Relaxed structures from a DFT study of Si on Ga's site at the Ga core of the Frank partial of vacancy type in GaAs (F-43m)

They can include metastable forms and reference structures, such as a clean host or a free molecule. Learned potentials proposed many of the starting structures, and made any amorphous part.

The defect in the dipole's cell (As308Ga307Si, net moment 1 μB), relaxed in r2SCAN:
616
Lattice="21.3215 -21.2769 -1.8854 20.0624 21.2769 1.9412 0 0 16.0337" pbc="T T T"
As 23.967 -11.875 0.05
Ga 26.285 -11.038 0.026
As 26.288 -8.583 0.027
Ga 21.69 -7.762 0.048
Ga 28.537 -7.615 0.002
Ga 7.863 -6.64 0.049
As 21.687 -5.32 0.043
As 28.517 -5.214 0.001
Ga 23.983 -4.544 0.022
As 7.912 -4.17 0.036
Ga 30.546 -3.849 0.042
Ga 10.275 -3.617 -0.03
Ga 3.353 -2.957 0.036
As 24.015 -2.115 -0.016
Ga 26.284 -1.288 -0.026
As 3.497 -0.471 0.047
As 19.107 -18.344 0.099
Ga 21.492 -17.58 0.099
As 21.582 -15.118 0.076
Ga 23.938 -14.337 0.061
Ga 16.936 -14.113 0.084
As 16.992 -11.646 0.074
Ga 19.339 -10.957 0.067
Ga 12.426 -10.406 0.082
As 19.368 -8.508 0.062
As 12.44 -7.95 0.093
Ga 14.808 -7.393 0.06
As 33.056 -7.426 0.06
Ga 35.272 -6.257 0.062
As 14.837 -4.962 0.06
Ga 17.182 -4.331 0.063
As 35.278 -3.735 0.068
Ga 37.638 -2.853 0.069
As 17.217 -1.912 0.083
Ga 29.465 -1.699 0.124
Ga 19.524 -1.171 0.056
Ga 12.701 -0.595 0.093
As 37.71 -0.357 0.061
Ga 14.955 2.113 0.214
As 12.599 1.736 0.868
Ga 9.471 7.573 1.791
As 27.617 -1.97 1.887
As 7.358 6.187 1.94
As 14.097 7.65 1.922
As 9.533 10.033 1.879
Ga 11.678 11.351 1.926
Ga 27.458 -14.284 2.036
As 27.473 -11.781 2.039
Ga 29.686 -10.614 2.017
As 22.835 -8.591 2.05
As 29.763 -8.15 2.028
Ga 25.142 -7.769 2.032
As 25.13 -5.324 2.021
Ga 27.378 -4.381 1.972
As 4.504 -3.836 2.038
Ga 6.892 -3.166 2.038
As 20.652 -2.019 2.042
Ga 22.95 -1.249 2.008
As 7.172 -0.652 2.026
Ga 4.812 0.319 2.025
As 22.984 1.179 2.029
Ga 25.298 1.952 2.002
As 4.968 2.82 2.014
Ga 7.374 3.61 2.02
Ga 34.523 4.008 2.042
As 25.299 4.359 2.013
As 18.539 4.522 2.043
Ga 27.649 4.909 2.028
Ga 20.828 5.301 2.025
As 34.64 6.501 2.022
As 27.724 7.348 2.011
As 20.846 7.74 1.995
Ga 30.099 7.867 2.008
Ga 23.161 8.476 2
Ga 16.341 8.582 1.964
As 30.119 10.323 2.002
As 23.188 10.92 1.987
As 16.31 11.024 1.954
Ga 25.528 11.6 1.993
Ga 18.616 11.864 1.968
As 25.561 14.049 1.983
As 18.639 14.32 1.962
Ga 20.978 15.103 1.972
As 21.046 17.563 1.966
As 22.68 -18.406 2.108
Ga 17.939 -17.492 2.102
As 25.118 -15.144 2.069
As 18.062 -15.012 2.088
Ga 20.423 -14.278 2.081
As 20.477 -11.816 2.07
As 13.545 -11.334 2.076
Ga 22.812 -11.046 2.056
Ga 15.897 -10.716 2.077
As 15.917 -8.266 2.076
As 8.955 -7.567 2.06
Ga 18.264 -7.624 2.066
Ga 11.305 -6.964 2.068
Ga 31.873 -6.734 2.069
As 18.284 -5.188 2.068
As 11.319 -4.48 2.072
Ga 20.597 -4.455 2.05
As 31.841 -4.199 2.092
Ga 13.729 -4.115 2.067
Ga 34.045 -2.934 2.064
As 13.699 -1.72 2.076
Ga 16.076 -1.076 2.084
As 34.073 -0.318 2.062
Ga 38.95 0.453 2.062
Ga 31.85 0.915 2.061
As 16.255 1.315 2.093
Ga 18.523 2.091 2.059
As 32.138 3.425 2.053
Ga 13.994 5.256 2.124
As 11.568 4.745 2.535
As 12.743 1.498 3.384
As 10.849 6.882 3.664
Ga 26.353 -1.232 3.886
Ga 12.899 8.272 3.901
As 12.899 10.704 3.92
As 15.151 14.249 3.95
Ga 26.28 -11.02 4.042
As 26.296 -8.556 4.04
As 12.445 -7.935 4.049
Ga 28.53 -7.535 4.017
As 33.087 -7.489 4.032
As 28.517 -5.126 3.993
Ga 24.005 -4.526 4.023
Ga 3.353 -2.96 4.034
As 24.082 -2.095 3.99
As 3.502 -0.476 4.005
Ga 1.163 0.397 4.002
As 26.391 1.146 4.014
Ga 21.867 2.012 4.041
Ga 15.039 2.112 4.027
As 8.552 2.615 4.048
As 35.622 3.044 4.047
Ga 3.748 3.654 4
As 21.918 4.448 4.035
Ga 31.125 4.504 4.036
Ga 24.227 5.182 4.041
Ga 17.433 5.346 4.045
As 31.207 6.955 4.019
Ga 33.575 7.483 4.025
As 24.274 7.614 4.003
As 17.44 7.779 3.989
Ga 26.613 8.268 3.993
Ga 19.737 8.585 4
As 26.641 10.704 3.992
As 19.749 11.033 3.98
Ga 29.014 11.249 4.006
Ga 15.135 11.772 3.956
Ga 22.076 11.795 3.988
As 22.12 14.252 3.979
Ga 24.473 14.967 3.989
Ga 17.468 15.128 3.963
As 17.505 17.597 3.959
Ga 19.872 18.399 3.965
As 19.969 20.876 3.956
As 19.109 -18.342 4.111
Ga 21.495 -17.58 4.113
As 21.583 -15.116 4.089
Ga 23.939 -14.334 4.076
Ga 16.959 -14.088 4.089
As 23.966 -11.868 4.063
As 17.008 -11.627 4.079
Ga 19.353 -10.941 4.074
Ga 12.435 -10.39 4.066
As 19.381 -8.494 4.069
Ga 21.703 -7.749 4.054
Ga 14.811 -7.368 4.087
Ga 7.856 -6.637 4.064
Ga 35.277 -6.266 4.064
As 21.708 -5.305 4.051
As 14.835 -4.932 4.094
Ga 17.186 -4.324 4.076
As 7.897 -4.164 4.067
Ga 30.548 -3.762 4.128
As 35.283 -3.739 4.058
Ga 37.638 -2.851 4.073
As 17.246 -1.905 4.067
Ga 19.563 -1.168 4.056
Ga 12.702 -0.787 4.135
As 37.711 -0.355 4.065
As 30.529 0.439 4.131
Ga 35.358 0.507 4.068
As 19.564 1.263 4.088
As 28.746 4.093 4.051
As 15.17 4.505 4.087
Ga 10.264 -3.642 4.179
Ga 8.244 0.113 4.15
Ga 11.026 3.09 4.249
As 10.347 -1.223 4.817
Ga 28.6 1.796 4.807
Si 29.894 -1.651 5.07
Ga 9.555 7.332 5.788
As 9.594 9.88 5.835
As 27.585 -1.966 5.864
As 7.346 6.151 5.902
As 13.994 7.526 5.939
Ga 11.689 11.297 5.916
Ga 27.492 -14.304 6.049
As 27.487 -11.796 6.035
Ga 29.708 -10.653 5.958
As 29.766 -8.177 6.003
Ga 25.144 -7.759 6.042
Ga 31.924 -6.861 6.049
As 25.13 -5.311 6.036
Ga 27.387 -4.402 5.994
As 4.467 -3.851 6.047
Ga 23.014 -1.266 6.04
Ga 4.664 0.34 6.035
As 22.952 1.162 6.042
Ga 25.236 1.892 6.026
As 4.95 2.823 6.003
As 32.193 3.526 6.034
Ga 7.373 3.602 6.02
Ga 34.567 4.063 6.045
As 25.351 4.327 6.026
Ga 27.681 5.047 6.029
Ga 20.812 5.289 6.039
As 34.668 6.541 6.035
As 27.713 7.448 6.016
As 20.859 7.732 6
Ga 30.106 7.886 6.025
Ga 16.251 8.517 5.982
Ga 23.172 8.475 6.005
As 30.13 10.339 6.014
As 23.189 10.918 5.994
As 16.283 10.979 5.967
Ga 25.533 11.581 6.002
Ga 18.593 11.844 5.98
As 25.56 14.035 5.996
As 18.627 14.306 5.971
Ga 20.969 15.095 5.979
As 21.043 17.558 5.97
As 22.692 -18.404 6.121
Ga 17.937 -17.487 6.112
As 25.136 -15.144 6.077
As 18.064 -15.005 6.097
Ga 20.422 -14.273 6.091
As 20.479 -11.81 6.08
As 13.54 -11.305 6.085
Ga 22.812 -11.038 6.067
Ga 15.901 -10.721 6.084
As 22.838 -8.582 6.06
As 15.925 -8.278 6.079
As 8.97 -7.573 6.067
Ga 18.27 -7.622 6.075
Ga 11.355 -7.091 6.081
As 18.293 -5.188 6.075
As 11.406 -4.663 6.086
Ga 20.607 -4.454 6.059
As 31.927 -4.398 6.073
Ga 13.742 -4.009 6.101
Ga 6.833 -3.167 6.069
Ga 34.056 -2.993 6.069
As 20.687 -2.022 6.061
As 13.852 -1.565 6.141
Ga 16.201 -1.032 6.084
As 6.921 -0.636 6.087
As 34.107 -0.329 6.066
Ga 38.963 0.452 6.069
Ga 31.979 1.041 6.059
As 16.056 1.371 6.132
Ga 18.391 2.108 6.075
As 18.509 4.534 6.068
Ga 13.896 5.077 6.073
As 12.103 3.438 6.383
As 10.377 -1.188 7.343
Ga 28.626 1.82 7.279
Ga 30.301 -1.628 7.412
As 10.703 6.865 7.844
Ga 12.829 8.201 7.937
As 12.874 10.664 7.937
Ga 26.293 -11.021 8.043
As 26.301 -8.558 8.044
Ga 28.541 -7.55 8.017
As 28.501 -5.125 8.033
Ga 10.274 -3.617 7.987
As 24.205 -2.085 8.032
Ga 26.532 -1.225 8.036
Ga 8.33 0.209 7.965
Ga 1.161 0.399 8.041
As 26.415 1.152 8.032
As 19.572 1.257 8.046
Ga 21.873 2.011 8.048
As 8.583 2.823 8.047
Ga 3.768 3.655 8.009
As 28.757 4.12 8.017
As 21.926 4.446 8.036
Ga 31.141 4.508 8.045
Ga 24.234 5.179 8.012
As 31.215 6.961 8.035
Ga 33.578 7.508 8.035
As 24.272 7.612 8.014
As 17.447 7.78 7.983
Ga 26.612 8.264 8.038
Ga 19.742 8.583 7.992
As 26.638 10.699 8.017
As 19.749 11.03 7.985
Ga 29.009 11.248 8.018
Ga 15.111 11.757 7.962
Ga 22.074 11.79 7.994
As 15.142 14.242 7.96
As 22.11 14.245 7.986
Ga 24.459 14.956 7.993
Ga 17.463 15.128 7.971
As 17.505 17.599 7.965
Ga 19.877 18.402 7.972
As 19.996 20.88 7.963
As 19.108 -18.34 8.118
Ga 21.494 -17.576 8.117
As 21.586 -15.113 8.094
Ga 23.942 -14.33 8.079
Ga 16.953 -14.092 8.101
As 23.974 -11.865 8.067
As 17.006 -11.628 8.091
Ga 19.351 -10.941 8.084
Ga 12.429 -10.4 8.102
As 19.384 -8.491 8.078
As 12.444 -7.946 8.111
Ga 21.708 -7.743 8.066
As 33.088 -7.487 8.076
Ga 14.813 -7.387 8.078
Ga 7.862 -6.641 8.066
Ga 35.278 -6.267 8.081
As 21.72 -5.296 8.062
As 14.845 -4.956 8.077
Ga 24.022 -4.514 8.051
Ga 17.191 -4.325 8.08
As 7.911 -4.171 8.053
Ga 30.603 -3.891 8.102
As 35.286 -3.738 8.083
Ga 3.352 -2.957 8.052
Ga 37.641 -2.85 8.083
As 17.248 -1.907 8.099
Ga 19.566 -1.174 8.069
Ga 12.696 -0.593 8.108
As 3.497 -0.471 8.064
As 37.714 -0.353 8.075
Ga 35.362 0.512 8.063
As 30.633 0.615 8.08
As 35.621 3.051 8.051
As 15.11 4.523 8.116
Ga 17.387 5.35 8.076
Ga 14.952 2.119 8.229
Ga 10.725 4.358 8.161
As 12.597 1.738 8.882
Ga 9.47 7.572 9.803
As 14.092 7.657 9.942
As 9.53 10.03 9.89
Ga 11.694 11.309 9.946
Ga 29.682 -10.613 10.025
As 29.75 -8.149 10.041
Ga 23.021 -1.256 10.024
As 7.17 -0.652 10.042
Ga 4.811 0.319 10.042
As 4.967 2.821 10.03
Ga 7.373 3.61 10.036
As 25.309 4.348 10.036
Ga 27.656 4.914 10.04
Ga 20.826 5.302 10.036
As 7.358 6.188 9.956
As 34.66 6.531 10.04
As 27.727 7.352 10.027
As 20.845 7.741 10.009
Ga 30.102 7.871 10.04
Ga 23.161 8.476 10.012
Ga 16.338 8.584 9.981
As 30.122 10.327 10.026
As 23.187 10.92 10.002
As 16.307 11.025 9.971
Ga 25.527 11.599 10.01
Ga 18.613 11.866 9.985
As 25.561 14.048 10
As 18.637 14.321 9.978
Ga 20.977 15.104 9.988
As 21.044 17.564 9.982
As 22.679 -18.406 10.126
Ga 17.939 -17.491 10.122
As 25.118 -15.144 10.086
As 18.063 -15.012 10.105
Ga 20.423 -14.277 10.099
Ga 27.458 -14.284 10.051
As 20.478 -11.814 10.087
As 27.472 -11.781 10.055
As 13.544 -11.337 10.094
Ga 22.813 -11.045 10.073
Ga 15.897 -10.716 10.095
As 22.837 -8.589 10.068
As 15.92 -8.265 10.092
Ga 25.145 -7.767 10.053
As 8.955 -7.567 10.078
Ga 18.268 -7.621 10.083
Ga 11.305 -6.964 10.085
Ga 31.895 -6.812 10.076
As 25.135 -5.321 10.057
As 18.293 -5.185 10.083
As 11.319 -4.48 10.088
Ga 20.609 -4.451 10.066
Ga 27.384 -4.38 10.069
As 31.905 -4.299 10.103
Ga 13.728 -4.114 10.082
As 4.503 -3.836 10.055
Ga 6.891 -3.166 10.054
Ga 34.063 -2.942 10.084
As 20.702 -2.016 10.056
As 27.657 -1.97 10.127
As 13.698 -1.719 10.086
Ga 16.075 -1.074 10.085
As 34.088 -0.305 10.075
Ga 38.954 0.456 10.076
Ga 31.926 1.03 10.102
As 22.996 1.174 10.051
As 16.253 1.317 10.104
Ga 25.311 1.937 10.055
Ga 18.521 2.094 10.068
As 32.176 3.508 10.07
Ga 34.557 4.047 10.057
As 18.536 4.524 10.056
Ga 13.991 5.262 10.142
As 11.567 4.747 10.553
As 12.741 1.499 11.399
As 10.847 6.884 11.68
Ga 29.501 -1.701 11.907
Ga 12.9 8.269 11.931
Ga 28.512 -7.583 12.047
Ga 19.547 -1.166 12.042
As 3.501 -0.476 12.022
Ga 1.163 0.397 12.019
Ga 15.037 2.113 12.04
Ga 3.748 3.654 12.017
As 21.914 4.45 12.045
As 31.206 6.938 12.05
Ga 33.572 7.479 12.047
As 24.272 7.618 12.017
As 17.438 7.779 12.005
Ga 26.613 8.267 12.009
Ga 19.735 8.585 12.015
As 12.9 10.7 11.957
As 26.641 10.703 12.009
As 19.748 11.033 11.996
Ga 29.014 11.249 12.027
Ga 15.136 11.77 11.977
Ga 22.075 11.795 12.003
As 15.153 14.247 11.972
As 22.119 14.252 11.995
Ga 24.472 14.967 12.005
Ga 17.47 15.129 11.982
As 17.506 17.598 11.975
Ga 19.873 18.399 11.982
As 19.971 20.877 11.972
As 19.107 -18.345 12.13
Ga 21.493 -17.583 12.131
As 21.58 -15.12 12.107
Ga 23.935 -14.341 12.094
Ga 16.938 -14.113 12.106
As 23.959 -11.877 12.08
As 16.995 -11.647 12.096
Ga 19.342 -10.955 12.091
Ga 26.273 -11.037 12.062
Ga 12.432 -10.397 12.083
As 26.279 -8.58 12.061
As 19.372 -8.506 12.086
As 12.442 -7.941 12.066
Ga 21.695 -7.761 12.074
As 33.083 -7.474 12.079
Ga 14.808 -7.373 12.102
Ga 7.855 -6.635 12.081
Ga 35.281 -6.264 12.085
As 21.696 -5.319 12.073
As 28.502 -5.191 12.057
As 14.831 -4.936 12.108
Ga 23.995 -4.545 12.063
Ga 17.183 -4.326 12.086
As 7.896 -4.162 12.084
Ga 30.559 -3.872 12.087
As 35.29 -3.738 12.084
Ga 3.353 -2.96 12.051
Ga 37.645 -2.851 12.092
As 24.04 -2.115 12.073
As 17.234 -1.907 12.067
Ga 26.31 -1.281 12.052
Ga 12.701 -0.786 12.146
As 37.719 -0.355 12.083
As 30.546 0.474 12.062
Ga 35.371 0.512 12.069
As 26.388 1.113 12.067
As 19.556 1.264 12.096
Ga 21.858 2.015 12.051
As 8.553 2.615 12.064
As 35.621 3.046 12.064
As 28.736 4.091 12.065
As 15.168 4.507 12.103
Ga 31.121 4.48 12.081
Ga 24.224 5.186 12.051
Ga 17.431 5.346 12.059
Ga 10.264 -3.642 12.194
Ga 8.244 0.113 12.167
Ga 11.027 3.092 12.268
As 10.347 -1.222 12.832
Ga 28.607 1.791 12.82
Ga 9.554 7.331 13.802
As 9.594 9.88 13.846
As 7.345 6.149 13.918
Ga 29.716 -10.67 13.975
As 29.773 -8.196 14.02
As 27.735 -1.946 14.034
Ga 22.893 -1.258 14.043
Ga 25.214 1.905 14.043
As 4.951 2.822 14.02
Ga 7.373 3.602 14.036
As 25.334 4.336 14.04
Ga 27.668 5.04 14.043
As 27.71 7.442 14.034
As 13.995 7.523 13.966
As 20.857 7.733 14.014
Ga 30.104 7.874 14.048
Ga 16.252 8.515 14.001
Ga 23.169 8.479 14.018
As 30.127 10.33 14.034
As 23.188 10.921 14.009
As 16.284 10.977 13.987
Ga 11.686 11.303 13.953
Ga 25.532 11.58 14.018
Ga 18.594 11.842 13.998
As 25.56 14.035 14.012
As 18.628 14.305 13.989
Ga 20.97 15.095 13.996
As 21.043 17.558 13.987
As 22.692 -18.406 14.138
Ga 17.93 -17.494 14.13
As 25.135 -15.148 14.094
As 18.055 -15.014 14.114
Ga 20.415 -14.28 14.108
Ga 27.492 -14.309 14.066
As 20.472 -11.817 14.096
As 27.487 -11.804 14.053
As 13.528 -11.326 14.101
Ga 22.807 -11.044 14.084
Ga 15.889 -10.739 14.1
As 22.834 -8.588 14.079
As 15.913 -8.293 14.095
Ga 25.143 -7.76 14.064
As 8.968 -7.572 14.082
Ga 18.258 -7.636 14.091
Ga 11.354 -7.093 14.097
Ga 31.885 -6.783 14.067
As 25.144 -5.312 14.063
As 18.273 -5.201 14.09
As 11.405 -4.665 14.102
Ga 20.585 -4.466 14.073
Ga 27.403 -4.367 14.052
As 31.889 -4.258 14.088
Ga 13.74 -4.012 14.115
As 4.468 -3.851 14.064
Ga 6.833 -3.166 14.085
Ga 34.077 -2.949 14.087
As 20.599 -2.032 14.067
Ga 16.196 -1.034 14.091
As 6.922 -0.636 14.104
As 34.13 -0.341 14.08
Ga 4.664 0.339 14.052
Ga 38.962 0.451 14.089
Ga 31.921 0.841 14.078
As 22.928 1.169 14.055
As 16.052 1.369 14.145
Ga 18.385 2.107 14.088
As 32.147 3.391 14.065
Ga 34.518 4.01 14.065
As 18.508 4.534 14.082
Ga 13.899 5.074 14.094
Ga 20.81 5.29 14.052
As 34.643 6.501 14.052
As 13.848 -1.567 14.152
As 12.104 3.437 14.403
Ga 28.59 1.794 15.297
As 10.38 -1.187 15.36
As 10.7 6.87 15.861
Ga 8.332 0.209 15.982
As 26.369 1.11 16.025
Ga 3.768 3.653 16.026
As 28.723 4.095 16.035
Ga 24.225 5.192 16.026
As 31.203 6.913 16.049
As 24.268 7.622 16.029
As 17.45 7.776 16
Ga 12.826 8.205 15.96
Ga 19.745 8.581 16.01
As 12.871 10.671 15.968
As 26.638 10.698 16.034
As 19.751 11.028 16.002
Ga 29.007 11.249 16.032
Ga 15.112 11.759 15.981
Ga 22.075 11.79 16.011
As 15.142 14.243 15.981
As 22.111 14.245 16.003
Ga 24.46 14.956 16.01
Ga 17.464 15.127 15.99
As 17.506 17.598 15.986
Ga 19.879 18.401 15.991
As 19.996 20.879 15.981
Ga 1.161 0.398 16.059
As 30.517 0.471 16.075
Ga 35.357 0.508 16.093
As 19.559 1.259 16.063
Ga 21.858 2.017 16.062
As 8.583 2.824 16.064
As 35.611 3.038 16.071
Ga 31.114 4.443 16.058
As 15.115 4.516 16.134
As 21.919 4.451 16.053
Ga 17.391 5.346 16.094
Ga 33.561 7.481 16.051
Ga 26.611 8.262 16.054
Ga 10.725 4.362 16.177
